| compound | space group | case | theory | remark | result |
|---|---|---|---|---|---|
| Sc₆TeO₁₂ | #148 | Te self-interstitial | r2SCAN with HSE06 band edges | further charges may be stable | (6+/4+) level relative to the valence band maximum 2.02 eV; (6+/4+) level's depth below the conduction band minimum 3.39 eV; (4+/2+) level relative to the valence band maximum 2.48 eV; (4+/2+) level's depth below the conduction band minimum 2.92 eV |
| molybdenite (MoS₂) | #194 | K on the Mo site | r2SCAN+rVV10 with HSE06 band edges | further charges may be stable | (0/-) level relative to the valence band maximum 0.39 eV; (0/-) level's depth below the conduction band minimum 1.08 eV; (-/2-) level relative to the valence band maximum 0.68 eV; (-/2-) level's depth below the conduction band minimum 0.80 eV; (2-/3-) level relative to the valence band maximum 1.40 eV; (2-/3-) level's depth below the conduction band minimum 0.07 eV |
| 2H-AlN | - | defect pair of Ge on the Al site and Y on the Al site | DFT (r2SCAN) | the host may rearrange around Ge_Al–Y_Al(-1); the host may rearrange around Ge_Al–Y_Al(-2); some electrons of Ge_Al–Y_Al(-2) may be the host's own; a lower state of Ge_Al–Y_Al(-2) may be missing | (-/2-) level relative to the valence band maximum 4.97 eV |
| Ta2PdS6 | C2/m | interstitial H | hybrid DFT (HSE06) | - | (+/0) level relative to the valence band maximum 0.29 eV; (+/0) level's depth below the conduction band minimum 0.02 eV |
| corundum (Al₂O₃) | - | Al vacancy | r2SCAN with HSE06 band edges | further charges may be stable | (2-/3-) level relative to the valence band maximum 3.39 eV; (2-/3-) level's depth below the conduction band minimum 4.70 eV |
| MgCuP | #62 | P vacancy | hybrid DFT (HSE06) | - | (+/0) level relative to the valence band maximum 0.49 eV; (+/0) level's depth below the conduction band minimum 0.00 eV |
| BaPdTe | #109 | N on the Te site | r2SCAN+rVV10 with HSE06 band edges | - | (0/-) level relative to the valence band maximum 0.65 eV; (0/-) level's depth below the conduction band minimum 0.42 eV |
| Mg2TaN3 | C2/m | Tm on Mg's site, site 4g at 0 0.34 0 | hybrid DFT (HSE06) | 4f levels left out | (+/0) level relative to the valence band maximum 2.13 eV; (+/0) level's depth below the conduction band minimum 0.00 eV |